## Mo(110), with half a layer of O in threefold hollows (2×1), C atom (in C4H10Al; bonded to 3 H and C; one of 2 alike) of reacted AlEt3 (split into C4H10Al (on O) and C2H5 (on Mo)), coverage 0.89 per nm²
RPBE ΔSCF on r²SCAN+rVV10 geometries results
remark: not checked against measurements; other products may be lower
core-level C 1s binding-energy shift (relative to C bonded to 3 H and C in gaseous AlEt3, after adding the adsorbate-free surface's work function): -1.11 eV

## non-crystalline InGaZnO₄, In atom (neighbours O at 2.08, 2.14, 2.21, 2.26 and 2.28 Å; H at 1.89 Å; nearest metal Zn at 3.02 Å; 1.89 Å from the defect) at an O vacancy holding two H (charge 0; as two H on metals; the missing O was bonded to 3 In and 1 Zn; nearest metals Zn at 1.9 Å, In at 2.2 Å, In at 2.2 Å, In at 2.3 Å and Zn at 3.0 Å)
HSE06 on r²SCAN geometries results
remark: such values missed their lab check, which had only other elements; a learned potential made the glass
¹¹⁵In C_Q: 227 MHz
EFG asymmetry parameter η: 0.05

## wurtzite zinc monoxide (space group #186), Hf_Zn center, charge +2
HSE06 results
on-site IFC of Hf (softest axis): 29.1 eV/Å²
Hf self-force constant in the principal direction of intermediate stiffness: 35.3 eV/Å²
maximum principal value of the onsite force-constant tensor Φ_ii of the hafnium atom: 35.3 eV/Å²

## gas-phase reaction BH2(OSiMe3) → BH + SiMe3(OH)
ωB97M(2)//PBE0-D3(BJ) results
remark: not checked against measurements
ΔH_rxn at 298 K: 496.6 kJ/mol

## α-cristobalite SiO₂(101) surface with 4.9 single silanol groups per nm², Si atom (in Cl4HOSi2; bonded to O, Cl and Si, and to O of the surface) of the adsorbed product of the step O-Si(SiCl3)Cl2* + H2O → O-Si(SiCl3)Cl(OH)* + HCl (earlier: Si2Cl6 binds at O-H and loses Cl as HCl; SiCl3 = trichlorosilyl), coverage 0.61 per nm²
PBEsol ΔSCF on r²SCAN+rVV10 geometries results
remark: not checked against measurements; the product may have lower forms
Si 2p3/2 CLS vs. the Si site with 3 Cl and one Si as bonded neighbors in gas-phase Si₂Cl₆: -0.89 eV

## SiH₃Br surface species on an WSi₂(112) slab (tetragonal, Si-terminated)
detailed balance with unit sticking on r²SCAN+rVV10//rev-vdW-DF2 results
remark: the same calculation in rev-vdW-DF2 missed its lab check on binding energies
desorption rate constant at 200 °C, log10(k/s⁻¹): 11.4
desorption rate constant at 300 °C, log10(k/s⁻¹): 12.0
desorption rate constant at 400 °C, log10(k/s⁻¹): 12.3

## the gas-phase dissociation CH2OH⁺ → HCHO⁺ + H, parent molecule: hydroxymethyl radical
ωB97M-V//ωB97X-D3(BJ) results
remark: not checked against measurements
ΔE_diss(0 K): 4.52 eV

## AsH₃ on unpassivated, bare Ir(111), coverage 0.98 per nm², reacted: split into As (on Ir) and 3 × H (on Ir), 3 As-H bonds opened
RPBE results
remark: the same calculation in r2SCAN+rVV10 missed its lab check; other products may be lower
reaction energy for chemisorption from the gas, with reaction at the surface (negative = exothermic): -2.89 eV

## aqueous conversion of [Ti(C6H5O)(OH)3(H2O)] (distorted trigonal bipyramidal, singlet, ligand bound by 1 phenolic O) to [Ti(C6H6O)(OH)4] (trigonal bipyramidal, singlet, ligand bound by 1 phenolic OH), balanced by liquid water; ligand, in any protonation state: phenolate
ωB97M-V/SMD//B3LYP-D4 with no outer waters results
remark: not checked against measurements
change in standard Gibbs free energy at 25 °C: 14.4 kJ/mol

## Si-substituted wurtzite Al₀.₇₅Sc₀.₂₅N (cation-site fraction 18.8%) with compensating cation vacancies (cation-site fraction 6.25%), stress-free, one quasi-random Al24Sc12Si9N48 cell, single domain
r2SCAN results
remark: not checked against measurements
elastic stiffness coefficient c11 (Voigt notation): 310 GPa
elastic stiffness coefficient c12 (Voigt notation): 142 GPa
elastic stiffness coefficient c13 (Voigt notation): 110 GPa
elastic stiffness coefficient c33 (Voigt notation): 206 GPa
elastic stiffness coefficient c44 (Voigt notation): 105 GPa

## OH-covered monoclinic HfO₂(-111) (2.3 terminal OH nm⁻², 2.3 bridging OH nm⁻²), band of the bend of OH bonded to two Hf (the lower in wavenumber of 2 such; 3 modes per cell) at the reacting site before the step O-H* + HfI4 → O-HfI3* + HI, 1.3 nm² cell
r²SCAN+rVV10 results
remark: such values missed their lab check in r2SCAN+rVV10
intensity-weighted centroid of the harmonic frequencies: 945 cm⁻¹
harmonic wavenumber after deuteration (H → D): 689 cm⁻¹

## ferroelectric lithium metatantalate, Ruᵢ center
HSE06 results
remark: a lower state may be missing; this method missed its lab check on levels
ZPL (h⁺ capture at q = +2): 2.81 eV
lattice relaxation energy for hole capture by the +2 charge state: 1.02 eV
average phonon energy ⟨ħω⟩ for hole trapping at a defect of charge +2: 67 meV
lower limit on the Huang–Rhys factor for hole capture by a center of charge +2: 15.2
classical barrier height E_b for nonradiative h⁺ capture at q = +2: 0.79 eV
free-to-bound emission peak (radiative hole capture, initial q = +2): 1.79 eV

## the gas-phase dissociation nHexNH2 → CH3CH2CH2CH2CH2CHNH2 + H, parent molecule: hexylamine
CCSD(T)//ωB97X-D3(BJ) results
remark: not checked against measurements
bond strength (BDE, 0 K): 3.92 eV

## glassy Si₃N₄, reaction Si-N + H2 → Si-H + H-N of one molecule with one Si-N bond, at one 1.74 Å bond picked as typical, with the attacked Si bonded to 4 N, and the leaving N to 3 Si at angles of 93° and 145° to the bond
r²SCAN+rVV10 results
remark: a learned potential made the glass; the attacked bond doesn't fully break
ZPVE contribution to the reaction energy ΔE_r (w.r.t. the gas-phase reactant and guest-free glass): 0.30 eV

## amorphous In-Ga-Zn oxide (In:Ga:Zn = 1:2:1), Zn atom (bonded to 4 O and 1 H; to 5 O without the defect; 1.92 Å from the defect) at an O vacancy holding one H (charge -1; as H on metal; the missing O was bonded to 1 In and 2 Ga; nearest metals In at 1.6 Å, Ga at 1.7 Å, Ga at 2.0 Å, Zn at 3.4 Å and In at 3.8 Å)
r2SCAN results
remark: not checked against measurements; a learned potential made the glass; metals trap two of the electrons, and in HSE06 such forms are almost never as stable as charge +1; without the cell's charged background, about 0.2 eV higher per unit of positive charge; with the core hole its sign may differ
Zn 1s BE shift (initial state only) vs. mean Zn BE of the defect-free film: 0.25 eV
initial-state ΔBE(Zn 1s) vs. the same atom without the defect: 0.12 eV

## [Ni(NO₃)₂(H₂O)₄](aq) + NO₃⁻(aq) ⇌ [Ni(NO₃)₃(H₂O)₃]⁻(aq) + H₂O, ligand, in any protonation state: nitrate
LC-ωPBE-D3(BJ)/SMD//B3LYP-D4 with no outer waters results
remark: the same calculation in ωB97M-V/SMD missed its lab check; the method's mean absolute error on like measurements is 8.8 log units
log10 of the complex formation constant at 25 °C: -0.7